Relaxed structures from a DFT study of interstitial Cr in YAl3N4 (Cm)

They can include metastable forms and reference structures, such as a clean host or a free molecule. Learned potentials proposed many of the starting structures, and made any amorphous part.

A periodic cell (Al27CrN36Y9, charge +2, net moment 2 μB), relaxed in DD-RSH-CAM with forces of up to 0.20 eV/Å left:
73
Lattice="0 -9.8123 0 9.1326 0 5.0285 -8.6343 -4.9061 5.0669" pbc="T T T"
Y -0.001 -9.8 0.012
Y -0.003 -3.312 0.013
N 0.147 -1.651 1.319
N 0.193 -8.146 1.401
N 0.192 -4.969 1.399
N 2.731 -6.555 1.525
Al 2.014 -8.379 2.048
Al 2.012 -4.733 2.047
Al 1.849 -1.649 2.073
Al -1.407 -8.258 2.436
Al -1.407 -4.853 2.436
Al -1.34 -1.649 2.44
Cr 0.652 -6.556 2.56
N -1.225 -9.836 3.435
N 4.685 -8.207 3.414
N -1.141 -6.555 3.437
N 4.685 -4.901 3.413
N -1.226 -3.275 3.434
N 4.733 -1.649 3.46
N 1.274 -8.139 3.946
N -4.628 -6.555 3.936
N 1.274 -4.972 3.946
N 1.288 -1.65 3.94
N -4.642 -9.827 3.977
N -4.642 -3.282 3.977
Al -5.539 -11.461 4.431
Al -5.515 -8.181 4.444
Al 6.304 -8.194 4.44
Al -5.514 -4.93 4.444
Al 6.303 -4.917 4.439
Al 0.38 -9.833 4.458
Al 0.378 -3.279 4.458
Al 6.331 -1.649 4.483
Al 0.424 -6.556 4.799
Y 3.217 -8.199 5.044
Y -2.707 -6.556 5.017
Y 3.217 -4.915 5.043
Y 3.211 -1.651 5.041
Y -2.717 -9.828 5.057
Y -2.717 -3.286 5.057
N -2.595 -11.463 6.384
N 3.348 -9.823 6.376
N -2.548 -8.168 6.373
N 3.327 -6.556 6.371
N -2.548 -4.945 6.373
N 3.348 -3.29 6.376
N 0.09 -9.82 6.503
N 6.013 -8.192 6.498
N -5.76 -8.121 6.502
N -5.758 -4.991 6.501
N 6.013 -4.918 6.498
N 0.091 -3.292 6.502
N 6.017 -1.649 6.508
N 0.104 -6.555 6.634
Al -0.885 -11.462 7.114
Al 5.041 -9.841 7.13
Al 5.036 -6.555 7.107
Al 5.041 -3.269 7.131
Al -0.88 -8.208 7.173
Al -0.88 -4.903 7.173
Al -4.031 -11.461 7.533
Al 1.874 -9.82 7.482
Al -3.981 -8.153 7.521
Al -3.981 -4.956 7.522
Al 1.874 -3.29 7.483
Al 1.908 -6.556 7.555
N 1.989 -11.461 8.457
N 1.987 -8.199 8.507
N 1.988 -4.911 8.506
N -1.464 -11.46 8.989
N -1.425 -8.203 9.029
N -1.425 -4.906 9.03
Y 0.473 -11.467 9.998

A periodic cell (Al27CrN36Y9, charge +1, net moment 1 μB), relaxed in DD-RSH-CAM with forces of up to 0.17 eV/Å left:
73
Lattice="0 -9.8123 0 9.1326 0 5.0285 -8.6343 -4.9061 5.0669" pbc="T T T"
Y -0.006 -9.808 0.006
Y -0.006 -3.304 0.005
N 0.152 -1.65 1.326
N 0.185 -8.163 1.359
N 0.186 -4.949 1.358
Al 1.983 -8.337 2.024
Al 1.983 -4.772 2.024
Al 1.849 -1.648 2.08
Al -1.331 -1.652 2.443
Al -1.363 -8.234 2.453
Cr 0.666 -6.555 2.537
Al -1.363 -4.882 2.453
N -1.216 -9.839 3.433
N 4.688 -8.202 3.416
N 4.688 -4.914 3.416
N -1.216 -3.277 3.433
N -1.172 -6.557 3.476
N 4.723 -1.652 3.455
N -4.639 -6.553 3.94
N 1.288 -1.647 3.95
N -4.633 -9.821 3.967
N 1.25 -8.157 3.98
N 1.25 -4.95 3.98
N -4.633 -3.285 3.968
N 7.197 -0.001 3.962
Al -5.517 -8.184 4.449
Al 6.303 -8.188 4.45
Al -5.516 -4.924 4.449
Al 6.303 -4.92 4.449
Al -5.527 -11.46 4.452
Al 0.384 -9.827 4.469
Al 0.383 -3.281 4.468
Al 6.324 -1.648 4.48
Al 0.389 -6.554 4.776
Y -2.707 -9.823 5.05
Y 3.2 -8.19 5.033
Y -2.724 -6.558 5.03
Y 3.201 -4.923 5.034
Y 3.21 -1.649 5.046
Y -2.707 -3.29 5.05
N -2.587 -11.463 6.38
N 3.353 -9.818 6.374
N -2.555 -8.179 6.385
N 3.336 -6.557 6.375
N -2.555 -4.936 6.385
N 3.352 -3.294 6.373
N -5.85 -11.461 6.526
N 0.089 -9.825 6.52
N 6.024 -8.189 6.505
N -5.766 -8.132 6.509
N -5.766 -4.977 6.509
N 6.024 -4.92 6.505
N 0.09 -3.285 6.52
N 6.021 -1.649 6.506
N 0.096 -6.554 6.639
Al -0.884 -11.461 7.12
Al 5.05 -9.831 7.125
Al 5.047 -6.554 7.111
Al 5.049 -3.278 7.125
Al -0.881 -8.207 7.175
Al -0.882 -4.903 7.175
Al -4.037 -11.464 7.514
Al 1.881 -9.825 7.486
Al -3.997 -8.168 7.524
Al 1.906 -6.558 7.547
Al -3.997 -4.948 7.524
Al 1.881 -3.291 7.487
N 2.008 -11.464 8.455
N 1.993 -8.201 8.5
N 1.994 -4.914 8.5
N -1.47 -11.46 8.986
N -1.437 -8.2 9.028
Y 0.48 -11.462 9.993

A periodic cell (Al27CrN36Y9, net moment 4 μB), relaxed in DD-RSH-CAM with forces of up to 0.22 eV/Å left:
73
Lattice="0 -9.8123 0 9.1326 0 5.0285 -8.6343 -4.9061 5.0669" pbc="T T T"
Y 0.047 -6.547 0.065
N -0.082 -8.271 1.326
N -0.134 -4.809 1.311
N 0.088 -1.653 1.423
Al 1.641 -8.207 2.027
Cr 3.667 -6.071 2.131
Al 1.524 -4.798 2.067
Al 1.8 -1.628 2.138
Al -1.392 -11.452 2.535
Al -1.436 -8.21 2.541
Al -1.473 -4.878 2.543
N 4.947 -8.243 3.526
N -1.268 -6.545 3.47
N 4.89 -4.994 3.469
N 4.703 -1.666 3.461
N -1.309 -9.822 3.553
N -1.358 -3.262 3.572
N -4.732 -9.82 3.945
N 1.242 -8.156 3.902
N 1.181 -4.892 3.931
N -4.745 -3.269 3.933
N 1.23 -11.448 4.001
N -4.66 -6.547 3.993
N 7.197 -3.278 3.973
N 7.257 -0.079 3.996
N 7.122 -6.584 4.251
Al -5.63 -11.451 4.411
Al 0.357 -9.775 4.469
Al -5.554 -8.178 4.486
Al 0.342 -6.541 4.458
Al -5.547 -4.916 4.478
Al 0.314 -3.289 4.497
Al 6.313 -1.661 4.505
Al 6.386 -4.852 4.708
Al 6.422 -8.336 4.758
Y 3.234 -8.155 4.907
Y 3.184 -4.906 4.942
Y 3.172 -11.437 5.061
Y -2.733 -6.555 5.076
Y -8.596 -4.978 5.075
Y -2.867 -12.987 5.212
Y -2.808 -9.939 5.184
N -6.486 -11.468 6.162
N 3.391 -9.744 6.306
N 3.32 -6.539 6.306
N 3.393 -3.309 6.307
N -2.569 -8.219 6.395
N -2.558 -4.902 6.406
N -1.947 -11.473 6.47
N 0.274 -9.682 6.458
N 0.079 -6.556 6.518
N 0.282 -3.414 6.477
N 5.995 -1.641 6.535
N -5.868 -14.698 6.569
N -5.898 -8.184 6.567
N 5.971 -8.21 6.636
N 5.949 -4.896 6.607
Al -0.223 -11.454 6.984
Al -0.855 -8.194 7.13
Al -0.842 -4.922 7.144
Al 5.024 -9.816 7.163
Al 4.986 -6.55 7.156
Al 5.027 -3.27 7.156
Al 1.951 -9.709 7.439
Al 1.957 -3.37 7.45
Al 1.869 -6.551 7.457
Al -3.988 -8.201 7.557
Al -3.989 -4.92 7.566
Al -2.797 -11.571 8.029
N 1.773 -11.445 8.246
N 1.998 -8.146 8.485
N 2.009 -4.947 8.476
Y 0.481 -8.111 10.073

A periodic cell (Al27CrN36Y9, charge -1, net moment 5 μB), relaxed in DD-RSH-CAM:
73
Lattice="0 -9.8123 0 9.1326 0 5.0285 -8.6343 -4.9061 5.0669" pbc="T T T"
Y 0.104 -6.532 0.079
N -0.062 -8.248 1.347
N -0.123 -4.799 1.329
N 0.083 -1.643 1.436
N 2.773 -9.792 1.528
N 2.729 -3.261 1.524
Al 1.67 -8.155 2.077
Cr 3.658 -6.016 2.079
Al 1.513 -4.772 2.138
Al 1.79 -1.615 2.165
Al -1.41 -11.446 2.537
Al -1.47 -4.871 2.549
Al -1.42 -8.208 2.554
N 4.921 -5.002 3.448
N -1.277 -6.537 3.478
N 4.72 -1.677 3.471
N -1.334 -9.827 3.558
N 5.01 -8.29 3.551
N -1.385 -3.247 3.57
N -4.734 -9.789 3.909
N 1.165 -8.188 3.943
N -4.751 -3.3 3.888
N 1.209 -11.443 4.026
N -4.652 -6.55 3.978
N 1.1 -4.845 3.986
N 7.215 -3.273 3.976
N 7.214 -6.585 4.104
Al -5.601 -11.454 4.395
Al -5.54 -4.926 4.449
Al 0.32 -9.796 4.516
Al -5.554 -8.175 4.468
Al 0.332 -6.54 4.48
Al 6.327 -1.662 4.517
Al 0.268 -3.253 4.556
Al 6.468 -8.351 4.737
Al 6.408 -4.855 4.659
Y 3.219 -8.11 4.825
Y 3.154 -4.95 4.875
Y 3.173 -11.435 5.057
Y -2.735 -6.565 5.083
Y -8.554 -4.958 5.099
Y -2.906 -13 5.201
Y -2.84 -9.963 5.18
N -6.476 -11.47 6.125
N 3.379 -9.722 6.275
N 3.323 -6.542 6.3
N 3.384 -3.331 6.273
N -1.979 -11.498 6.44
N -2.563 -8.227 6.393
N -2.552 -4.919 6.416
N 0.243 -9.708 6.517
N 0.077 -6.561 6.526
N 0.257 -3.397 6.539
N 5.986 -1.64 6.518
N 6.002 -8.195 6.612
N 5.972 -4.911 6.569
Al -0.314 -11.46 7.13
Al 5.012 -9.791 7.133
Al -0.852 -8.203 7.137
Al 4.991 -6.553 7.129
Al 5.017 -3.29 7.12
Al -0.835 -4.925 7.159
Al 1.953 -9.719 7.432
Al 1.873 -6.556 7.446
Al 1.964 -3.365 7.445
Al -3.97 -8.207 7.565
Al -3.976 -4.935 7.578
Al -2.843 -11.603 7.998
N 1.835 -11.447 8.261
N 1.996 -8.146 8.484
N 2.013 -4.958 8.469
N -1.33 -5.01 9.079
Y 0.496 -8.103 10.083

A periodic cell (Al27CrN36Y9, charge -3, net moment 3 μB), relaxed in DD-RSH-CAM:
73
Lattice="0 -9.8123 0 9.1326 0 5.0285 -8.6343 -4.9061 5.0669" pbc="T T T"
Y 0.227 -6.635 0.127
N -0.043 -8.34 1.393
N -0.055 -4.921 1.388
N -0.065 -1.795 1.399
N 2.778 -3.315 1.558
Al 1.697 -1.748 2.05
Cr 3.628 -7.047 2.068
Al 1.71 -4.957 2.096
Al 1.657 -8.657 2.193
Al -1.47 -1.7 2.545
Al -1.414 -8.236 2.586
Al -1.434 -4.91 2.564
Al 4.822 -9.7 2.798
N -1.332 -6.562 3.519
N 4.874 -1.681 3.506
N -1.403 -9.89 3.569
N 5.058 -7.944 3.56
N 5.069 -4.8 3.56
N -1.389 -3.31 3.589
N -4.724 -9.765 3.81
N -4.761 -3.337 3.847
N -4.639 -6.548 3.902
N 7.247 -9.8 4.009
N 1.012 -8.268 4.02
N 1.141 -4.91 3.972
N 1.147 -1.668 3.956
N 7.348 -6.452 4.075
Al -5.558 -11.432 4.308
Al -5.656 -4.969 4.343
Al -5.524 -8.155 4.353
Al 0.301 -6.567 4.478
Al 0.286 -3.305 4.512
Al 0.237 -9.867 4.559
Al 6.419 -1.642 4.562
Al 6.514 -8.181 4.707
Al 6.532 -4.74 4.73
Y 3.126 -8.156 4.754
Y 3.237 -4.97 4.794
Y 3.17 -1.583 4.886
Y -8.505 -8.254 5.072
Y -2.791 -6.483 5.135
Y -8.517 -5.052 5.097
Y -2.9 -12.977 5.205
Y -2.922 -9.914 5.168
N -6.341 -11.251 5.995
N -6.364 -5.186 6.081
N 3.393 -9.749 6.216
N 3.345 -6.541 6.244
N 3.37 -3.297 6.177
N -2.007 -11.405 6.435
N -2.537 -8.183 6.384
N 0.245 -9.714 6.531
N 0.052 -6.535 6.506
N -2.574 -4.846 6.491
N 0.212 -3.347 6.487
N 5.981 -1.648 6.524
N 6.037 -8.172 6.575
N 6.011 -4.892 6.576
Al 5.032 -9.787 7.056
Al -0.823 -8.171 7.136
Al 5.006 -6.551 7.08
Al 4.98 -3.293 7.079
Al -0.334 -11.432 7.164
Al -0.826 -4.873 7.172
Al 1.942 -3.339 7.337
Al 1.978 -9.739 7.388
Al 1.862 -6.535 7.355
Al -3.912 -8.171 7.597
Al -2.794 -11.285 8.028
N 1.848 -11.452 8.217
N 1.922 -4.93 8.306
N 2.022 -8.128 8.4
N -1.261 -8.101 9.063

A periodic cell (Al27CrN36Y9, charge -4), relaxed in DD-RSH-CAM with forces of up to 0.11 eV/Å left:
73
Lattice="0 -9.8123 0 9.1326 0 5.0285 -8.6343 -4.9061 5.0669" pbc="T T T"
N -0.024 -8.383 1.423
N 0.051 -5.008 1.428
N -0.078 -1.867 1.414
N 2.817 -3.347 1.567
Cr 3.422 -7.219 1.946
Al 1.682 -1.826 2.055
Al 1.826 -5.074 2.169
Al 1.633 -8.725 2.289
Al -1.494 -1.723 2.544
Al -1.399 -8.258 2.613
Al -1.383 -4.927 2.56
N 4.81 -1.515 3.421
N -1.32 -6.575 3.528
N -1.443 -9.924 3.599
N 5.061 -4.704 3.551
N -1.383 -3.325 3.566
N 5.012 -7.946 3.655
N -4.713 -9.777 3.788
N -4.707 -3.317 3.809
N -4.63 -6.54 3.901
N 1.163 -1.67 3.975
N 0.933 -8.318 4.101
N 1.119 -4.902 4.051
Al -5.567 -11.451 4.179
Al -5.513 -8.151 4.375
Al -5.633 -4.948 4.389
Al 0.297 -6.579 4.516
Al 0.27 -3.304 4.542
Al 6.394 -1.567 4.485
Al 0.189 -9.906 4.626
Al 6.518 -8.146 4.673
Al 6.528 -4.762 4.654
Y 3.084 -8.115 4.758
Y 3.24 -4.988 4.773
Y 3.187 -1.588 4.904
Y -8.517 -8.325 5.09
Y -2.778 -6.446 5.131
Y -8.5 -5.105 5.126
Y -8.379 -11.598 5.201
Y -2.971 -9.888 5.218
Y -2.879 -12.962 5.269
N -6.225 -11.255 5.892
N -6.391 -5.289 6.093
N 3.388 -9.735 6.203
N 3.381 -3.303 6.164
N 3.36 -6.532 6.26
N -2.011 -11.35 6.425
N -2.526 -8.146 6.377
N 0.098 -6.535 6.545
N 6.055 -4.901 6.54
N -2.446 -4.832 6.47
N 0.215 -3.302 6.528
N 5.969 -1.631 6.477
N 0.235 -9.72 6.598
N 6.067 -8.166 6.581
Al 5.045 -9.768 7.03
Al 5.017 -3.305 7.043
Al 5.037 -6.551 7.073
Al -0.423 -11.411 7.246
Al -0.813 -8.151 7.152
Al -0.762 -4.86 7.198
Al 1.947 -3.325 7.332
Al 1.975 -9.73 7.393
Al 1.891 -6.521 7.387
Al -3.919 -14.393 7.622
Al -3.938 -8.087 7.578
Al -3.093 -11.278 7.889
N 1.903 -11.443 8.226
N 1.949 -4.9 8.333
N 2.032 -8.123 8.436
N -1.329 -14.669 9.081
N -1.277 -11.347 9.103
N -1.268 -8.059 9.055

A periodic cell (Al27CrN36Y9, charge -4, net moment 2 μB), relaxed in DD-RSH-CAM with forces of up to 0.12 eV/Å left:
73
Lattice="0 -9.8123 0 9.1326 0 5.0285 -8.6343 -4.9061 5.0669" pbc="T T T"
Y 0.232 -6.657 0.137
N -0.049 -8.35 1.421
N -0.061 -4.952 1.406
N -0.096 -1.849 1.406
N 2.782 -3.328 1.601
Cr 3.56 -7.109 2.013
Al 1.717 -4.992 2.111
Al 1.658 -1.786 2.067
Al 1.62 -8.712 2.265
Al -1.426 -8.24 2.604
Al -1.441 -4.914 2.583
Al -1.497 -1.718 2.55
N 4.872 -1.626 3.445
N 5.044 -7.976 3.534
N -1.359 -6.569 3.546
N -1.424 -9.907 3.575
N 5.07 -4.786 3.555
N -1.412 -3.315 3.599
N -4.708 -9.748 3.785
N -4.769 -3.289 3.797
N -4.653 -6.536 3.893
N 7.292 -9.794 4.025
N 7.335 -6.462 4.049
N 1.111 -4.916 3.996
N 1.128 -1.677 3.972
N 0.959 -8.284 4.081
Al -5.57 -11.405 4.263
Al -5.513 -8.148 4.344
Al -5.626 -4.932 4.419
Al 0.28 -6.575 4.514
Al 0.262 -3.309 4.54
Al 6.419 -1.612 4.521
Al 0.206 -9.885 4.597
Al 6.505 -8.2 4.68
Y 3.113 -8.136 4.724
Al 6.529 -4.747 4.712
Y 3.225 -4.967 4.778
Y 3.179 -1.558 4.85
Y -8.505 -8.29 5.072
Y -8.508 -5.076 5.129
Y -2.935 -9.918 5.185
Y -2.82 -6.447 5.173
Y -2.931 -13.008 5.256
N -6.334 -11.192 5.931
N -6.449 -5.236 6.106
N 3.38 -3.275 6.136
N 3.385 -9.734 6.195
N 3.357 -6.531 6.235
N -1.987 -11.408 6.423
N -2.525 -8.179 6.381
N 0.118 -6.553 6.538
N -2.364 -4.85 6.492
N 0.27 -3.326 6.511
N 5.972 -1.633 6.492
N 0.239 -9.719 6.564
N 6.038 -8.163 6.562
N 6.017 -4.886 6.565
Al 5.031 -9.773 7.033
Al -0.809 -8.165 7.141
Al 5.012 -6.538 7.077
Al 4.984 -3.275 7.051
Al -0.34 -11.437 7.196
Al -0.702 -4.875 7.197
Al 1.99 -3.317 7.347
Al 1.978 -9.728 7.38
Al 1.903 -6.524 7.379
Al -3.917 -8.157 7.588
Al -3.823 -14.568 7.675
Al -2.843 -11.296 7.995
N 1.867 -11.431 8.22
N 1.947 -4.907 8.334
N 2.034 -8.124 8.411
N -1.262 -8.095 9.06

A periodic cell (Al27CrN36Y9, charge -3, net moment 5 μB), relaxed in DD-RSH-CAM with forces of up to 0.21 eV/Å left:
73
Lattice="0 -9.8123 0 9.1326 0 5.0285 -8.6343 -4.9061 5.0669" pbc="T T T"
N -0.209 -8.199 1.317
N -0.289 -4.898 1.267
N -0.3 -1.652 1.27
Al 1.502 -4.879 1.924
Al 1.53 -1.647 1.897
Al 1.585 -8.314 2.016
Cr 3.73 -6.961 2.213
Al -1.534 -11.476 2.589
Al -1.482 -8.187 2.616
Al -1.532 -4.91 2.6
Al 5.404 -9.77 3.057
N -1.427 -9.854 3.58
N 5.074 -7.971 3.579
N -1.417 -6.523 3.608
N 5.143 -4.909 3.628
N -1.392 -3.288 3.573
N 5.044 -1.718 3.655
N 1.018 -8.192 3.847
N 1.192 -4.932 3.776
N 1.155 -1.672 3.789
N -4.801 -3.337 3.937
N -4.763 -9.77 3.968
N -4.812 -6.561 3.95
N 7.254 -3.257 4.036
N 7.093 -9.772 4.095
Al 0.285 -9.821 4.348
Al 0.325 -3.333 4.324
Al -5.707 -8.193 4.402
Al 0.301 -6.546 4.374
N 7.192 -6.52 4.448
Al -5.746 -4.932 4.374
Y 3.116 -8.248 4.725
Al -5.217 -11.46 4.751
Y 3.265 -4.971 4.752
Y 3.21 -1.606 4.773
Al 6.452 -8.138 4.935
Al 6.497 -1.628 4.865
Y -8.46 -11.482 5.034
Y -8.562 -8.176 5.043
Al 6.561 -4.88 4.981
Y -2.938 -6.547 5.208
Y -2.8 -13.01 5.303
Y -2.831 -9.923 5.303
N -6.509 -5.006 6.082
N 3.386 -3.314 6.149
N -6.483 -11.379 6.17
N 3.416 -9.842 6.227
N 0.359 -9.694 6.244
N -6.427 -8.185 6.197
N 3.361 -6.575 6.176
N 0.303 -3.455 6.218
N -2.296 -8.178 6.428
N 0.219 -6.54 6.371
N -1.836 -11.445 6.536
N -2.394 -4.934 6.497
N 5.917 -11.47 6.697
N 5.927 -8.191 6.748
N 5.9 -4.895 6.741
Al -0.07 -11.475 6.814
Al -0.522 -8.184 6.92
Al -0.614 -4.931 6.957
Al 4.961 -9.817 7.198
Al 4.925 -6.563 7.163
Al 1.932 -3.369 7.242
Al 4.917 -3.283 7.175
Al 1.958 -9.794 7.295
Al 1.921 -6.559 7.304
N 1.456 -11.498 7.942
Al -2.609 -11.36 8.133
Al -2.961 -8.194 8.085
N 1.849 -4.94 8.243
N 1.888 -8.189 8.269
Y 0.517 -4.904 10.067

A periodic cell (Al27CrN36Y9, charge -1, net moment 5 μB), relaxed in DD-RSH-CAM:
73
Lattice="0 -9.8123 0 9.1326 0 5.0285 -8.6343 -4.9061 5.0669" pbc="T T T"
Y 0.025 -3.237 0.02
Y 0.117 -6.549 0.095
N -0.087 -8.278 1.336
N -0.068 -4.833 1.378
N 0.079 -1.653 1.431
N 2.775 -9.806 1.531
Al 1.652 -8.209 2.041
Cr 3.64 -6.043 2.061
Al 1.553 -4.793 2.232
Al 1.792 -1.622 2.155
Al -1.409 -11.444 2.539
Al -1.437 -8.211 2.546
Al -1.451 -4.874 2.562
N 4.913 -5.01 3.436
N 4.986 -8.265 3.535
N -1.286 -6.552 3.484
N 4.717 -1.678 3.473
N -1.327 -9.821 3.552
N -1.396 -3.241 3.574
N -4.728 -9.803 3.916
N 1.195 -8.167 3.923
N -4.735 -3.292 3.88
N 1.207 -11.439 4.025
N -4.653 -6.54 3.964
N 7.232 -3.277 3.993
N 7.216 -6.583 4.096
N 1.048 -4.836 4.059
Al -5.618 -11.471 4.366
Al 0.328 -9.782 4.509
Al -5.548 -8.168 4.476
Al 0.315 -6.536 4.5
Al -5.541 -4.916 4.455
Al 6.326 -1.669 4.515
Al 6.397 -4.86 4.648
Al 0.245 -3.24 4.585
Al 6.457 -8.337 4.722
Y 3.226 -8.118 4.851
Y 3.141 -4.932 4.865
Y 3.17 -11.431 5.057
Y -2.747 -6.557 5.084
Y -8.577 -4.978 5.078
Y -2.904 -12.987 5.21
Y -2.817 -9.94 5.186
N -6.443 -11.602 6.075
N 3.381 -9.713 6.278
N 3.317 -6.529 6.288
N 3.386 -3.328 6.271
N -1.939 -11.487 6.417
N -2.566 -8.214 6.408
N -2.557 -4.906 6.411
N 0.25 -9.685 6.507
N 0.07 -6.56 6.539
N 5.985 -1.635 6.518
N 5.989 -8.19 6.6
N -5.889 -8.134 6.565
N 5.988 -4.91 6.564
N 0.253 -3.388 6.563
Al -0.289 -11.447 7.143
Al 5.016 -9.792 7.135
Al 4.992 -6.541 7.121
Al 5.03 -3.291 7.112
Al -0.852 -8.193 7.154
Al -0.84 -4.916 7.158
Al 1.948 -9.7 7.43
Al 1.872 -6.548 7.448
Al 1.961 -3.364 7.443
Al -4.006 -8.204 7.548
Al -3.982 -4.933 7.576
Al -2.833 -11.588 7.962
N 1.817 -11.431 8.241
N 2.001 -8.136 8.488
N 2.016 -4.949 8.473
N -1.356 -5.003 9.068

A periodic cell (Al27CrN36Y9, charge +6), relaxed in DD-RSH-CAM with forces of up to 0.11 eV/Å left:
73
Lattice="0 -9.8123 0 9.1326 0 5.0285 -8.6343 -4.9061 5.0669" pbc="T T T"
N -0.132 -1.638 1.201
N 0.15 -8.141 1.473
N 0.152 -4.946 1.471
Al 1.928 -8.152 2.005
Al 1.928 -4.933 2.006
Al 1.519 -1.637 1.987
Al -1.379 -11.451 2.525
Al -1.335 -8.199 2.517
Al -3.477 -6.542 2.486
Al -1.332 -4.888 2.518
N 4.993 -8.148 3.397
N -1.821 -6.544 3.418
N 4.996 -4.941 3.396
N 5.021 -1.638 3.442
N -1.197 -9.795 3.498
N -1.194 -3.293 3.499
N -4.962 -6.543 3.744
N -4.611 -9.829 3.895
N -4.611 -3.257 3.896
N 1.266 -1.635 3.852
N 1.463 -8.009 4.034
N 1.464 -5.07 4.032
Al -5.652 -8.364 4.307
Al -5.654 -4.722 4.306
Al -5.466 -11.449 4.395
Al 0.386 -9.878 4.498
Al 0.389 -3.209 4.498
Al 6.525 -8.036 4.552
Al 6.527 -5.051 4.552
Al 6.574 -1.637 4.705
Y 3.279 -1.638 4.82
Cr 1.229 -6.541 4.901
Y -8.532 -14.635 5.083
Y -8.442 -11.45 5.126
Y -2.73 -9.727 5.067
Y -8.533 -8.265 5.082
Y 3.62 -8.207 5.083
Y 3.621 -4.878 5.082
Y -2.729 -3.359 5.066
Al -1.679 -6.543 5.249
N 2.553 -6.541 5.944
N 0.001 -6.542 6.147
N -6.107 -8.124 6.248
Y -4.415 -6.542 6.156
N -6.11 -4.963 6.245
N -2.46 -11.45 6.304
N 3.405 -9.894 6.261
N -2.342 -7.944 6.263
N -2.342 -5.142 6.262
N 3.406 -3.194 6.263
N 0.192 -9.86 6.429
N 5.974 -8.177 6.445
N 5.976 -4.907 6.445
N 0.192 -3.226 6.43
N -5.736 -11.449 6.485
N 6.068 -1.637 6.554
Al -0.789 -11.449 7.097
Al 5.073 -9.877 7.102
Al -0.549 -8.25 7.068
Al -0.549 -4.836 7.069
Al 5.073 -3.209 7.103
Al -3.894 -11.451 7.443
Al 1.925 -9.897 7.366
Al 1.925 -3.192 7.366
Al 2.434 -6.543 7.787
Al -2.981 -8.22 7.958
Al -2.981 -4.867 7.958
N 1.91 -8.237 8.304
N 1.907 -4.851 8.303
N 2.053 -11.45 8.433
N -1.356 -8.217 8.935
N -1.357 -4.871 8.936
N -1.187 -11.45 9.021

A periodic cell (Al27CrN36Y9, charge +4), relaxed in DD-RSH-CAM:
73
Lattice="0 -9.8123 0 9.1326 0 5.0285 -8.6343 -4.9061 5.0669" pbc="T T T"
N -0.154 -1.636 1.222
N 0.131 -8.136 1.414
N 0.139 -4.948 1.429
Al 1.9 -8.194 1.995
Al 1.911 -4.886 2.005
Al 1.518 -1.634 1.994
Al -1.293 -8.207 2.537
Al -1.295 -4.881 2.54
Al -1.392 -11.449 2.551
Al -3.405 -6.546 2.562
N 5.033 -8.132 3.419
N 5.027 -4.946 3.418
N -1.205 -9.806 3.515
N -1.668 -6.543 3.498
N -1.201 -3.282 3.517
N 5.044 -1.633 3.5
N -4.641 -9.793 3.896
N 1.427 -8.187 3.922
N -4.728 -6.543 3.91
N 1.457 -4.893 3.938
N -4.638 -3.29 3.9
N 1.28 -1.633 3.858
Al -5.637 -8.226 4.209
Al -5.636 -4.86 4.205
Al -5.467 -11.448 4.396
Al 0.418 -9.844 4.466
Al 0.424 -3.241 4.467
Al 6.525 -8.027 4.618
Al 6.53 -5.053 4.609
Cr 1.148 -6.537 4.65
Al 6.596 -1.634 4.754
Y 3.282 -1.651 4.861
Y 3.48 -8.256 4.956
Y 3.525 -4.873 5.007
Y -8.493 -14.647 5.085
Y -8.443 -11.443 5.098
Y -2.746 -9.699 5.063
Y -8.496 -8.254 5.092
Y -2.742 -3.381 5.065
Al -1.595 -6.542 5.364
N 2.59 -6.565 5.804
N -6.142 -8.094 6.217
Y -4.406 -6.54 6.184
N -6.146 -4.987 6.214
N -2.469 -11.446 6.283
N 3.419 -9.883 6.272
N -2.33 -7.957 6.307
N -2.329 -5.126 6.306
N 3.422 -3.217 6.282
N 0.195 -9.862 6.437
N 0.065 -6.542 6.379
N 0.194 -3.222 6.437
N -5.74 -11.448 6.498
N 6.057 -8.171 6.522
N 6.048 -4.916 6.515
N 6.057 -1.636 6.585
Al -0.791 -11.447 7.083
Al 5.077 -9.84 7.108
Al -0.547 -8.261 7.109
Al -0.547 -4.825 7.108
Al 5.08 -3.239 7.115
Al 1.936 -9.885 7.365
Al 1.798 -6.549 7.396
Al 1.933 -3.207 7.365
Al -3.878 -11.447 7.457
Al -2.964 -8.217 8.002
Al -2.96 -4.862 8.003
N 1.881 -8.197 8.264
N 1.884 -4.898 8.256
N 2.061 -11.453 8.42
N -1.198 -11.447 9.025
N -1.349 -8.223 8.987
N -1.349 -4.86 8.988
